- isolated slab with 6 metal-atom layers built from bulk P21/c ZrO2 in the (010) orientation, with 1 H2O taken up on each face per 27 Å² cell: one-shot HSE06 on r2SCAN+rVV10 orbitals and geometries (remark: not checked against measurements) total energy referenced to the bulk monoclinic (P21/c) crystal and isolated H2O molecules at T = 0 K 173.3 meV per cation
- an O vacancy holding one H in amorphous In-Ga oxide (In:Ga = 1:2), charge +1, with H bonded to Ga at 1.63 Å, Ga at 1.74 Å, and 2.28 Å from the nearest O: r²SCAN (remark: a learned potential made the glass; this method's wavenumbers just missed their lab check) maximum harmonic vibrational wavenumber of H 1786 cm⁻¹, QTAIM charge of H -0.48 e
- tetragonal LaRu2Si2 [I4/mmm], r2SCAN structure: r2SCAN + Boltzmann transport with a constant mean free path (remark: this method missed its lab check; so anisotropic that a polycrystal's value can lie far from the mean) single-band carrier concentration at 295 K from the absolute value of the mean RH 2.24 ×10²² cm⁻³, Hall mobility at 295 K normalized to a 1 nm mean free path 1.65 cm² V⁻¹ s⁻¹
- N_O defect in amorphous InGaZnO4 with a low mass density of 4.75 g cm⁻³, at an O site originally bonded to Ga at 1.88 Å, Zn at 2.01 Å, In at 2.26 Å, In at 2.45 Å, Fermi level at the conduction band minimum, against ½N2 and ½O2: DD-PBE0 (remark: a learned potential made the glass; not checked against measurements, and a related check on crystals missed; a single hole may be bound too weakly; one site in one model) defect formation energy, q = 0 4.44 eV
- Si dangling bond (backed by three Si) near the interface of HfO2/nitrided SiO2 on Si(001), 1.1 Å into the Si from interface 1, the upper (001) face of Si against SiO2: HSE (remark: one site in one model; this method failed its lab check) spacing of the (q/q−1) and (q+1/q) charge transition levels, U_eff = ε(q/q−1) − ε(q+1/q), at q = 0 0.32 eV
- β-Si3N4(0001) with 6.0 OH/nm² and 6.0 NH/nm², reaction O-H* + Hf(OtBu)4 → O-Hf(OtBu)3* + tBuOH (Hf(OtBu)4 = tetrakis(tert-butoxo)hafnium), 1.50 nm² cell: r2SCAN+rVV10 (remark: not checked against measurements; the slab has a lower form) final-state energy with products adsorbed, relative to reactants at infinite separation -1.64 eV, ΔEr for non-interacting reactants going to non-interacting products -0.93 eV, ΔE_des (gaseous product) 0.71 eV
- reaction Ti(N(CH3)2)2Cl* → Ti(N(CH3)2)2* + Cl* on Al-terminated Al3Ti(110): RPBE//rev-vdW-DF2 ETS − EIS, with the adsorbed reactant as initial state 0.39 eV
- NiAl [Pm-3m], in tension along [110], other stresses relaxed: r²SCAN length of the most stretched Ni–Al bond at 0% tensile strain 2.477 Å, length of the most stretched Ni–Al bond at 1% tensile strain 2.488 Å, length of the most stretched Ni–Al bond at 2.5% tensile strain 2.506 Å, length of the most stretched Ni–Al bond at 5% tensile strain 2.537 Å, length of the most stretched Ni–Al bond at 7.5% tensile strain 2.571 Å
- monoclinic (P21/c) HfO2 with Be on 9.38% of the cation sites and compensating vacancies on 4.69% of the O sites, stress-free, one quasi-random Hf29Be3O61 cell: LDA one third of the trace of the static dielectric tensor at fixed strain 16.0, minimum principal value of the static relative permittivity tensor at fixed strain 14.0, middle principal static relative permittivity at fixed strain 16.5, highest principal static k value at fixed strain 17.4
- decomposition of adsorbed H2O to adsorbed OH and adsorbed H on silicon-terminated CoSi2(111) with 16.1 preadsorbed silicon atoms per square nanometer, 1.12 nm² cell: rev-vdW-DF2 (remark: this method missed its lab check on clean surfaces' barriers) ETS − EIS, with the adsorbed reactant as initial state 0.27 eV, reverse activation barrier from the separately adsorbed products 1.54 eV, Ea,app (from the gas-phase reactant) 0.10 eV
- CH2C(O)CHC(CH2)O adsorbed on Co(0001): r2SCAN+rVV10//rev-vdW-DF2 (remark: the same calculation in rev-vdW-DF2 missed its lab check) E_form (ref. CH4(g), H2O(g), H2(g)) 5.30 eV
- gas-phase dissociation GaH2(OtBu)⁺ → GaH2 + OtBu⁺ (rearranged): ωB97M-V//ωB97X-D3(BJ) (remark: not checked against measurements) D(0 K) 0.91 eV